crystal & system & method & remark & result \\
\hline
amorphous SiO$_{2}$ film surface with an areal OH density of 4.1/nm² & pentanenitrile adsorbed, 1.45 nm² periodic slab model & transition-state theory on ωB97M-V//r²SCAN+rVV10 & not checked against measurements; one patch of a glass that a learned potential made; the slab has a lower form & Arrhenius activation energy of molecular desorption (250 °C) 1.14 eV; log10 of the rate constant of molecular desorption in s⁻¹ (150 °C) 4.6; log10 of the rate constant of molecular desorption in s⁻¹ (250 °C) 7.2; log10 of the rate constant of molecular desorption in s⁻¹ (350 °C) 8.9; log10 of the rate constant of molecular desorption in s⁻¹ (450 °C) 10.2 \\
amorphous HfO$_{2}$ film surface with an areal OH density of 6.7/nm² & bis(ethylcyclopentadienyl)ruthenium adsorbed on a full inhibitor layer of aniline (bound by aniline + OH* → C6H6N* + H2O; 4.2 per nm²), 1.19 nm² periodic slab model & transition-state theory on HSE06-D3(BJ)//r²SCAN+rVV10 & not checked against measurements; one patch of a glass that a learned potential made; with estimated vibrations & Arrhenius activation energy of molecular desorption (250 °C) 0.72 eV; log10 of the rate constant of molecular desorption in s⁻¹ (150 °C) 9.6; log10 of the rate constant of molecular desorption in s⁻¹ (250 °C) 11.3; log10 of the rate constant of molecular desorption in s⁻¹ (350 °C) 12.4 \\
bare W(110) & MoCl5 adsorbed on a full inhibitor layer of ethanol (bound by EtOH → C2H5O* + ½ H2; 6.7 per nm²), 1.48 nm² cell & transition-state theory on optB88-vdW//r²SCAN+rVV10 & not checked against measurements; each molecule is taken to wait as the bound ion; the adsorbed precursor is ionized, so this holds only at about one per cell; with estimated vibrations & Arrhenius activation energy of molecular desorption (400 °C) 1.81 eV; log10 of the rate constant of molecular desorption in s⁻¹ (250 °C) -0.6; log10 of the rate constant of molecular desorption in s⁻¹ (400 °C) 3.3; log10 of the rate constant of molecular desorption in s⁻¹ (550 °C) 5.8 \\
amorphous TiO$_{2}$ film surface with an areal OH density of 4.1/nm² & bis(ethylcyclopentadienyl)ruthenium adsorbed on a full inhibitor layer of butanethiol (bound by BuSH + OH* → C4H9S* + H2O; 2.7 per nm²), less one molecule per cell,, 1.46 nm² periodic slab model & transition-state theory on rev-vdW-DF2//r²SCAN+rVV10 & not checked against measurements; one patch of a glass that a learned potential made; with estimated vibrations & Arrhenius activation energy of molecular desorption (250 °C) 0.63 eV; log10 of the rate constant of molecular desorption in s⁻¹ (150 °C) 10.8; log10 of the rate constant of molecular desorption in s⁻¹ (250 °C) 12.2 \\
amorphous Si3N4 with 4.3 NH2 and 4.3 NH per nm² & chlorotrimethylsilane adsorbed, 1.16 nm² cell & transition-state theory on HSE06-D3(BJ)//r²SCAN+rVV10 & not checked against measurements; one patch of a glass that a learned potential made; the slab has a lower form & Arrhenius activation energy of molecular desorption (250 °C) 0.55 eV; log10 of the rate constant of molecular desorption in s⁻¹ (150 °C) 9.5; log10 of the rate constant of molecular desorption in s⁻¹ (250 °C) 10.8; log10 of the rate constant of molecular desorption in s⁻¹ (350 °C) 11.6; log10 of the rate constant of molecular desorption in s⁻¹ (450 °C) 12.2 \\
amorphous Al$_{2}$O$_{3}$ film surface with an areal OH density of 7.2/nm² & methanesulfonic acid adsorbed, 1.11 nm² periodic slab model & transition-state theory on HSE06-D3(BJ)//r²SCAN+rVV10 & not checked against measurements; one patch of a glass that a learned potential made; the slab has a lower form & Arrhenius activation energy of molecular desorption (250 °C) 1.41 eV; log10 of the rate constant of molecular desorption in s⁻¹ (150 °C) 1.6; log10 of the rate constant of molecular desorption in s⁻¹ (250 °C) 4.9; log10 of the rate constant of molecular desorption in s⁻¹ (350 °C) 7.1; log10 of the rate constant of molecular desorption in s⁻¹ (450 °C) 8.6 \\
bare C54-TiSi$_{2}$(001) slab & HfCl4 adsorbed on a full inhibitor layer of acetylacetone (enol) (bound by Hacac → C5H7O2* + H*; 2.6 per nm²), less one molecule per cell,, 1.57 nm² periodic slab model & transition-state theory on r²SCAN+rVV10 & not checked against measurements; the slab has a lower form; with estimated vibrations & Arrhenius activation energy of molecular desorption (250 °C) 2.89 eV; log10 of the prefactor of molecular desorption in s⁻¹ (250 °C) 17.6; log10 of the rate constant of molecular desorption in s⁻¹ (150 °C) -16.8; log10 of the rate constant of molecular desorption in s⁻¹ (250 °C) -10.2; log10 of the rate constant of molecular desorption in s⁻¹ (350 °C) -5.8 \\
clean Mo(110) surface & bis(ethylcyclopentadienyl)ruthenium adsorbed on a full inhibitor layer of pyridine (bound by pyridine → C5H4N* + ½ H2; 4.6 per nm²), 1.54 nm² periodic slab model & transition-state theory on r²SCAN+rVV10 & not checked against measurements; with estimated vibrations & Arrhenius activation energy of molecular desorption (250 °C) 0.66 eV; log10 of the prefactor of molecular desorption in s⁻¹ (250 °C) 18.2; log10 of the rate constant of molecular desorption in s⁻¹ (150 °C) 10.3; log10 of the rate constant of molecular desorption in s⁻¹ (250 °C) 11.9; log10 of the rate constant of molecular desorption in s⁻¹ (350 °C) 12.9 \\
clean Ru(0001) surface & tricarbonyl(trimethylenemethane)ruthenium adsorbed on a full inhibitor layer of methanesulfonic acid (bound by MeSO3H → CH3SO3* + ½ H2; 5.7 per nm²), less one molecule per cell,, 1.57 nm² periodic slab model & transition-state theory on optB88-vdW//r²SCAN+rVV10 & not checked against measurements; with estimated vibrations & Arrhenius activation energy of molecular desorption (250 °C) 0.68 eV; log10 of the rate constant of molecular desorption in s⁻¹ (150 °C) 9.5; log10 of the rate constant of molecular desorption in s⁻¹ (250 °C) 11.0; log10 of the rate constant of molecular desorption in s⁻¹ (350 °C) 12.1 \\
amorphous Ta2O5 with 4.7 OH per nm² & tricarbonyl(trimethylenemethane)ruthenium adsorbed on a full inhibitor layer of butanethiol (bound by BuSH + OH* → C4H9S* + H2O; 3.1 per nm²), less one molecule per cell,, 1.27 nm² cell & transition-state theory on HSE06-D3(BJ)//r²SCAN+rVV10 & not checked against measurements; one patch of a glass that a learned potential made; the slab has a lower form; with estimated vibrations & Arrhenius activation energy of molecular desorption (250 °C) 0.98 eV; log10 of the rate constant of molecular desorption in s⁻¹ (150 °C) 5.8; log10 of the rate constant of molecular desorption in s⁻¹ (250 °C) 8.1; log10 of the rate constant of molecular desorption in s⁻¹ (350 °C) 9.6 \\
clean TiN(100) & bis(tert-butylimido)bis(dimethylamido)molybdenum adsorbed, 1.78 nm² periodic slab model & transition-state theory on r²SCAN+rVV10 & not checked against measurements & Arrhenius activation energy of molecular desorption (250 °C) 4.30 eV; log10 of the prefactor of molecular desorption in s⁻¹ (250 °C) 24.7; log10 of the rate constant of molecular desorption in s⁻¹ (150 °C) -26.5; log10 of the rate constant of molecular desorption in s⁻¹ (250 °C) -16.7; log10 of the rate constant of molecular desorption in s⁻¹ (350 °C) -10.1; log10 of the rate constant of molecular desorption in s⁻¹ (450 °C) -5.3 \\
hydroxylated monoclinic ZrO2(-111), with 4.5 bridging OH per nm² & (1-ethyl-1,4-cyclohexadiene)(ethylbenzene)ruthenium adsorbed, 1.33 nm² cell & transition-state theory on HSE06-D3(BJ)//r²SCAN+rVV10 & not checked against measurements & Arrhenius activation energy of molecular desorption (250 °C) 1.25 eV; log10 of the rate constant of molecular desorption in s⁻¹ (150 °C) 3.4; log10 of the rate constant of molecular desorption in s⁻¹ (250 °C) 6.3; log10 of the rate constant of molecular desorption in s⁻¹ (350 °C) 8.2; log10 of the rate constant of molecular desorption in s⁻¹ (450 °C) 9.5 \\